Computed values

1. orthorhombic Rb$_{3}$Hg$_{2}$Br$_{7}$ in #65: r2SCAN+rVV10 ΔE(VB1–VB2) 0.12 eV
2. orthorhombic Cs$_{5}$AuO$_{2}$(CO$_{3}$) in #25: r2SCAN+rVV10 ΔE(VB1–VB2) 0.06 eV
3. monoclinic C$_{6}$H$_{6}$N$_{10}$O$_{10}$ in #14: r2SCAN+rVV10 ΔE(VB1–VB2) 0.00 eV
4. monoclinic CdC$_{4}$O$_{4}$·2H$_{2}$O in #14: r2SCAN+rVV10 ΔE(VB1–VB2) 0.00 eV